Calculated properties

With ωB97M(2)//PBE0-D3(BJ), we obtain for the gas-phase reaction Sr(allyl)2 → Sr(allyl) + allyl (remark: not checked against measurements) a bond dissociation enthalpy at 298 K of 229.9 kJ/mol. With PBE0-D3(BJ), we obtain for the gas-phase reaction Mo(nPr)F5 → MoF5 + nPr a bond dissociation enthalpy at 298 K of 104.0 kJ/mol and a ΔS(298 K, 1 bar) for the reaction of 206 J/(mol K).